Computed values

At the HSE06@PBE level, a sheet of Sb2Se2Te [R3m] (1 layer thick) (remark: doubtful) shows a VBM depth below vacuum of 5.6 eV.
At the PBEsol+D3(BJ) level, a sheet of In2SeS [P3m1] (4L) (remark: doubtful) shows a VBM depth below vacuum of 5.6 eV.
According to DFT (r2SCAN), the (11-20) face of LaY2LuO6 [P3m1] (film thickness 3.7 Å) has a VBM depth below vacuum of 4.7 eV.
According to DFT (LDA), the (110) surface of chalcopyrite NaPN2 [I-42d] (8.8 Å film) has a VBM depth below vacuum of 5.5 eV.
According to DFT (r2SCAN), the (110) face of Sb2AsS2 [C2/m] (film thickness 11.0 Å) has a VBM depth below vacuum of 5.2 eV.
At the hybrid DFT (HSE06) level, a sheet of Sn4SSe7 (remark: doubtful) shows a VBM depth below vacuum of 6.6 eV.
According to hybrid DFT (HSE06), the (110) surface of antifluorite K2O [Fm-3m] (9.0 Å film) has a VBM depth below vacuum of 3.2 eV.
At the DFT (PBE) level, the (010) surface of Sb4Se3Te3 [C2/m] (8.3 Å film) shows a VBM depth below vacuum of 4.9 eV.
According to DFT (r2SCAN), the (11-20) face of In2PAs [R3m] (film thickness 4.3 Å) has a VBM depth below vacuum of 5.5 eV.
At the HSEsol level, the (100) surface of SnSiO4 [C2] (5.0 Å film) (remark: doubtful: the k-points may have missed a band edge, or a crossing of bands) shows a VBM depth below vacuum of 7.6 eV.
At the DFT (r2SCAN) level, a (010) film of CdHg2Te3 (about 14 Å thick ({110} on the underlying cubic axes), with Se for the outermost Te) shows a VBM depth below vacuum of 5.4 eV.
According to DFT (PBEsol), the (110) face of HP3-silicon disulfide (film thickness 6.0 Å) has a VBM depth below vacuum of 6.7 eV.
At the vdW-DF-C09 level, the (001) face of zirconium titanate [P2_1] (film thickness 15.4 Å) shows a VBM depth below vacuum of 4.1 eV.
According to DFT (PBE), the (11-20) face of WMoN2 [P3m1] (film thickness 5.8 Å) has a VBM depth below vacuum of 4.2 eV.
At the DFT (r2SCAN) level, the (010) face of TiGeO4 [Cmmm] (film thickness 16.3 Å) shows a VBM depth below vacuum of 8.0 eV.
At the PBE0@PBE level, the (100) face of tetragonal zirconia (film thickness 9.0 Å) shows a VBM depth below vacuum of 6.7 eV.